* trigonal ditantalum nitride in P-31m, no. 162, H trapped at a vacancy of Ta: DFT (r2SCAN) (remark: not checked against measurements) log10 of the vacancy-to-host-atom ratio at which half of the hydrogen is trapped at 100 °C -9.5, log10 of the vacancy-to-host-atom ratio at which half of the hydrogen is trapped at 400 °C -5.3, log10 of the vacancy-to-host-atom ratio at which half of the hydrogen is trapped at 800 °C -3.3
* I2 adsorbed on Si-terminated TaSi2(10-12): r2SCAN+rVV10//rev-vdW-DF2 (remark: the same calculation in rev-vdW-DF2 missed its lab check on binding energies) adsorption Gibbs free energy ΔG_ads(T, p) at T = 200 °C and p = 10 Pa, harmonic approximation 0.41 eV, adsorption Gibbs free energy ΔG_ads(T, p) at T = 300 °C and p = 10 Pa, harmonic approximation 0.64 eV, adsorption Gibbs free energy ΔG_ads(T, p) at T = 400 °C and p = 10 Pa, harmonic approximation 0.87 eV
* monoclinic (P21/c) HfO2 with Cd on 3.12% of the cation sites and compensating vacancies on 1.56% of the O sites, stress-free, one quasi-random Hf31CdO63 cell: r2SCAN+rVV10 Z*(Cd), mean 2.44 e, Z*(Hf), mean 5.12 e, Z*(O), mean -2.56 e
* amorphous oxide with a metal composition of In:Ga:Zn = 1:1:2, O atom (of a hydroxyl; neighbours Zn at 1.94 Å (which has 4 O), Zn at 2.14 Å (5 O), Zn at 2.16 Å (4 O); H at 0.967 Å; 0.97 Å from the defect) at interstitial H (charge +1; as a hydroxyl; nearest metals Zn at 2.5 Å, Zn at 2.6 Å, Zn at 2.6 Å, Zn at 2.9 Å and Zn at 3.0 Å): DFT (r2SCAN) (remark: such values missed their lab check; a learned potential made the glass; includes a lasting rearrangement of the glass) NQCC C_Q for ¹⁷O -6.62 MHz, asymmetry parameter η of the electric field gradient tensor 0.46